DFT results

Q: What does r2SCAN-D4/SMD//B3LYP-D4 give for the aqueous cleavage of the Si-O bond of Si(CH3)2F-OSiH3 (a cluster model of a low-k organosilicate) by acid hydrolysis with H3O⁺ (3 further explicit waters, etchant at 1 mol/L, associative path) (remark: this method missed its lab check; a structure keeps a stray imaginary mode; probably too high, as the hydronium must stay beside the bond)?
A: The free energy of the adduct intermediate relative to the isolated reactants at 25 °C is 83.8 kJ/mol and the Gibbs energy of the Si–O cleavage transition state (TS2) at 25 °C measured from the reactants at infinite separation is 83.9 kJ/mol.

Task: estimate the ωB97M-V/SMD//B3LYP-D4 result for Ga–As bond scission in aqueous Ga(OH)$_{2}$(H$_{2}$O)-AsH$_{2}$, a molecular model of GaAs, by H2O with the aid of NH$_{3}$ (3 more waters included explicitly, 1 mol dm⁻³ etchant, proceeds by hydrolysis) (remark: this method missed its lab check; a structure keeps a stray imaginary mode; includes the metal's uptake of water; the metal may hold too few waters).
Answer: free energy of the intermediate with respect to the isolated reactants at 25 °C (bond unbroken, no new group on the metal center except water) 40.2 kJ/mol

Q: What does r2SCAN-D4/SMD//B3LYP-D4 give for Si–C bond cleavage in Si(OH)$_{3}$-C(SiH$_{3}$)$_{3}$ (SiC or SiCO cluster model) via acid hydrolysis with H$_{3}$O⁺ in water (microsolvated by 3 extra waters, 1 mol/L etchant, associative route) (remark: this method missed its lab check; a structure keeps a stray imaginary mode; probably too high, as the hydronium must stay beside the bond)?
A: The free energy of the adduct intermediate relative to the isolated reactants at 25 °C is 88.8 kJ/mol.